According to r2SCAN+SOC, a neutral lanthanum-on-iridium antisite (site 3 of 3) in Ge3Ir4La2Rh [P-4m2] (relative to the pure elements, supercell of 30 atoms) has a formation energy of 1.68 eV. At the DFT-HSE06 level, the neutral palladium vacancy (site 2 of 7) in In3Pd13 [Amm2] (32-site supercell, μ_Pd at the Pd-rich limit) (remark: doubtful: it includes the strain energy of another functional's geometry) shows a formation energy of 1.33 eV. At the DFT-PBEsol level, a neutral interstitial hydrogen atom in Eu2O6S [C2/c] (relative to the pure elements, supercell of 36 atoms) shows a formation energy of -0.99 eV. According to r2SCAN+SOC, a neutral Ge-on-Se antisite (3-fold site) in Ge7SSe2Te4 [Cm] (42-atom cell, from the pure elements) (remark: doubtful: it includes the strain energy of another functional's geometry) has a formation energy of 1.63 eV. According to mBEEF, a neutral sulfur-on-tellurium antisite in Pt2S2SeTe [P2/m] (relative to the pure elements, supercell of 24 atoms) (remark: doubtful: it includes the strain energy of another functional's geometry) has a formation energy of -0.12 eV. At the DFT-HSE06 level, a neutral iridium-on-scandium antisite (next to 4 Al, 4 Ir and 6 Sc) in Al3IrSc4 [Pmmm] (relative to the pure elements, supercell of 32 atoms) (remark: doubtful: it includes the strain energy of another functional's geometry) shows a formation energy of 0.67 eV. According to DFT-HSE06, a neutral Ag-on-Zn antisite in Ag3ZnAl6 [P-3m1] (40-atom cell, from the pure elements) (remark: doubtful: it includes the strain energy of another functional's geometry) has a formation energy of -0.18 eV. At the SCAN+rVV10 level, a neutral Al-on-Co antisite in ScCo4Al8 [I4/mmm] (26-atom cell, from the pure elements) (remark: doubtful: it includes the strain energy of another functional's geometry) shows a formation energy of 0.91 eV. According to MACE-MPA-0 (machine-learned potential), a neutral native sulfur interstitial in mercury indium sulfide [I4_1/amd] (relative to the pure elements, supercell of 28 atoms) has a formation energy of 1.23 eV. According to PET-OMat-S (machine-learned potential), a neutral aluminum-on-titanium antisite (next to 2 Al and 10 Ti) in AlTi7 [Fm-3m] (32-site supercell, μ_Ti at the Ti-rich limit) has a formation energy of -0.04 eV. At the PET-OMat-S (machine-learned potential) level, a neutral native aluminum interstitial in AlGaPt2Sr2 [C2/c] (relative to the pure elements, supercell of 24 atoms) shows a formation energy of 1.58 eV. At the DFT-PBEsol level, the neutral tin vacancy (next to 2 Ge and 2 Si) in Ge5SiSn2 [Pm] (relative to the pure elements, supercell of 32 atoms) shows a formation energy of 2.80 eV.